Computed values

With ωB97M-V//ωB97X-D3(BJ), we obtain for the gas-phase dissociative ionization e⁻ + Al(NEtMe)3 → Al(NEtMe)2 + NEtMe⁺ (rearranged) + 2 e⁻ (remark: not checked against measurements) a thermodynamic threshold (T = 0 K) of 9.23 eV.

Calculations on the gas-phase dissociative ionization e⁻ + c-C4HF7 → C4HF6 (SMILES F[C]1C(F)C(F)(F)C1(F)F) + F⁺ + 2 e⁻ (parent molecule: heptafluorocyclobutane) with r²SCAN-D4//ωB97X-D3(BJ) yield a thermodynamic threshold (T = 0 K) of 22.27 eV.

With PBE0-D3(BJ)//ωB97X-D3(BJ), we obtain for the gas-phase dissociative ionization e⁻ + WOF4(AsH3) → WOF4 + AsH3⁺ + 2 e⁻ (remark: not checked against measurements) a thermodynamic threshold (T = 0 K) of 10.06 eV.

Calculations on GeH(CO)⁻ formation by electron attachment to gas-phase GeH<sub>2</sub>(CO) with loss of a neutral hydrogen atom with B2GP-PLYP-D3(BJ)//ωB97X-D3(BJ) (remark: not checked against measurements) yield a thermodynamic threshold (T = 0 K) of 1.34 eV.

With r²SCAN-D4//ωB97X-D3(BJ), we obtain for the gas-phase electron-impact dissociative ionization e + GeBr<sub>2</sub>I → GeBrI⁺ + Br + 2e (remark: not checked against measurements) a thermodynamic threshold (T = 0 K) of 10.91 eV.

Calculations on the dissociative (e,2e) reaction of gas-phase PtH leading to H⁺ and atomic Pt with CCSD(T)//ωB97X-D3(BJ) (remark: not checked against measurements; a ground state's spin is unsure) yield a thermodynamic threshold (T = 0 K) of 17.08 eV.

Calculations on IO⁻ formation by electron attachment to gas-phase HOI with loss of a neutral hydrogen atom with r²SCAN-D4//ωB97X-D3(BJ) (remark: not checked against measurements) yield a thermodynamic threshold (T = 0 K) of 1.71 eV.

With B2GP-PLYP-D3(BJ)//ωB97X-D3(BJ), we obtain for the gas-phase ion-pair formation e⁻ + ZnMe(OPh) → Zn(OPh)⁻ + CH3⁺ + e⁻ (remark: not checked against measurements) a thermodynamic threshold (T = 0 K) of 10.70 eV.

With B2GP-PLYP-D3(BJ)//ωB97X-D3(BJ), we obtain for the gas-phase DI process e⁻ + C<sub>2</sub>F<sub>5</sub>COF → 2e⁻ + CF<sub>2</sub>CFO⁺ + CF<sub>3</sub> (parent molecule: pentafluoropropionyl fluoride) (remark: this method's mean absolute error is over its lab check's limit) a thermodynamic threshold (T = 0 K) of 13.05 eV.

With B2GP-PLYP-D3(BJ)//ωB97X-D3(BJ), we obtain for the gas-phase ion-pair formation e⁻ + ReF3 → ReF2⁺ + F⁻ + e⁻ (remark: not checked against measurements) a thermodynamic threshold (T = 0 K) of 10.48 eV.

With B2GP-PLYP-D3(BJ)//ωB97X-D3(BJ), we obtain for the electron-induced loss of a singly charged hydrogen cation from gas-phase InH<sub>2</sub>(PH<sub>3</sub>) leaving neutral InH(PH<sub>3</sub>) and 2 free electrons (remark: not checked against measurements) a thermodynamic threshold (T = 0 K) of 15.03 eV.

With CCSD(T)//ωB97X-D3(BJ), we obtain for the gas-phase dissociative ionization e⁻ + HNEtMe → C2H5 + NHMe⁺ (rearranged) + 2 e⁻ (parent molecule: ethylmethylamine) a thermodynamic threshold (T = 0 K) of 9.41 eV.

With ωB97M-V//ωB97X-D3(BJ), we obtain for the gas-phase ion-pair formation e⁻ + CoCl2(tmeda) → CoCl(tmeda)⁺ + Cl⁻ + e⁻ (tmeda: tetramethylethylenediamine) (remark: not checked against measurements) a thermodynamic threshold (T = 0 K) of 6.20 eV.

Calculations on the electron-induced loss of a singly charged hydrogen cation from gas-phase HfH<sub>2</sub>F leaving neutral HfHF and 2 free electrons with r²SCAN-D4//ωB97X-D3(BJ) (remark: not checked against measurements; a structure keeps a stray imaginary mode) yield a thermodynamic threshold (T = 0 K) of 16.86 eV.

With ωB97M-V//ωB97X-D3(BJ), we obtain for the gas-phase ion-pair formation e⁻ + n-C4F9 → CF3CF2CF2CF⁺ (rearranged) + F⁻ + e⁻ (parent molecule: nonafluorobutyl radical) (remark: not checked against measurements) a thermodynamic threshold (T = 0 K) of 10.82 eV.

Calculations on e + CaCl → Ca+ + Cl- + e (ion-pair production, gas phase) with CCSD(T)//ωB97X-D3(BJ) (remark: not checked against measurements) yield a thermodynamic threshold (T = 0 K) of 6.68 eV.